DFT results

According to HSE06 (partly with r²SCAN force constants) + T-matrix and Boltzmann transport, Cr on C's site in 4H-SiC in P63mc (4H polytype, quasi-cubic (k) C site, neutral, 2 unpaired electrons, Cr relaxed off the site, like an interstitial beside a vacancy, 1e20 defects/cm³, averaged over directions) (remark: the same calculation in r2SCAN missed its lab check; leaves out scattering by the defect's spin or reorientation; from a small supercell, whose images affect the defect strongly) has a lattice thermal conductivity at 300 K (free paths limited by boundaries to 20 nm) of 21.7 W/(m K), a lattice thermal conductivity at 300 K (free paths limited by boundaries to 100 nm) of 40.3 W/(m K) and a lattice thermal conductivity at 300 K (free paths limited by boundaries to 1000 nm) of 68.8 W/(m K).